Simulation summary

Formula; Symmetry; System; Functional; Remark; Result
(010)-oriented orthorhombic W3Ta surface; Immm, no. 71; 9.0 Å thick film; optB86b-vdW; doubtful: it includes the strain energy of another functional's geometry; γ_surf 3.47 J/m^2
(11-20)-oriented rhombohedral Sn5STe4 surface; R-3m, no. 166; 8.8 Å thick film; HSE; -; computed lowest direct bandgap 1.078 eV
TiMnFePt; F-43m; (110) surface, 6.4 Å film; GGA-PBEsol; doubtful; net spin moment 1.08 μ_B/atom
Nb5Fe4Si4; I4/m; neutral Nb-on-Si antisite, 26-atom cell; GGA-PBEsol; -; DOS within ~0.4 eV of EF 0.765 states/eV per atom
PtSe2Br2; -; neutral Br vacancy in a sheet, 20-atom cell, from the pure elements; GGA-PBEsol; -; formation energy 1.53 eV
monoclinic W8Nb2Ta; C2/m, no. 12; -; GGA-PBEsol; -; formation energy from the elements -0.07 eV per atom
monoclinic CuLa2Si2; C2/m, no. 12; -; GGA-PBEsol; -; "DOS within ~0.2 eV of EF 0.628 states/eV per atom; modulus of rigidity (Hill average) 48.01 GPa; Hill Young's modulus EH 118.7 GPa; Poisson's ratio (Hill) 0.236; longitudinal sound speed in the polycrystalline material 4.796 km s⁻¹; vt (polycrystal) 2.819 km s⁻¹"
monoclinic Ni5Pt7; P2/m, no. 10; Ni_{Pt}⁰ defect (next to 7 Ni and 5 Pt), 24-atom supercell; HSE03; -; "DOS within ~0.4 eV of EF 0.444 states/eV per atom; spin polarization P close to the Fermi level -18.60 %; total spin magnetic moment of the cell 15.82 Bohr magnetons; maximum spin magnetic moment on a single atom 1.331 Bohr magnetons"
Sr2SiO4; Fddd; (001) surface, 16.1 Å film; PBEsol+D3(BJ); -; E_vac − E_VBM 5.79 eV
CdHgZnS3; P21; Sn substituting for Hg, 1 in 6; HISS; -; "computed widest band gap in the vicinity of the Fermi level 1.380 eV; computed E_LUMO − E_HOMO 1.380 eV"
Y3AuZn2; P-3m1; Cd substituting for Au, 1 in 6; HSE; -; DOS within ~0.4 eV of EF 0.557 states/eV per atom
MnW2Ti; -; (110) thin film, roughly 9 angstroms thick; LDA; -; computed band gap Eg 0.00 eV
Mg2Si2PAs3; C2; Se substituting for P, 1 in 4; SevenNet-0 (machine-learned potential); -; substitutional energy -0.64 eV
double perovskite ReCoBa2O6; -; Nb_{Re} defect, 1 out of 4; r²SCAN; not the ground state; "total spin magnetic moment of the cell 10 Bohr magnetons; maximum spin magnetic moment on a single atom 2.592 Bohr magnetons"
Sc6Zn5Si; Cmmm; (010) surface, 7.0 Å film; GGA-PBEsol; -; DOS within ~0.2 eV of EF 0.868 states/eV per atom
zinc-blende indium(III) arsenide; F-43m, no. 216; Pt_{In} defect, 1 out of 16; PBEsol+SOC; doubtful: the moment doesn't fit the electron count, so bands are partly filled on this k-mesh; "total spin magnetic moment of the cell 1.558 Bohr magnetons; maximum spin magnetic moment on a single atom 0.404 Bohr magnetons; max. abs. orbital moment on a single atom 0.118 Bohr magnetons"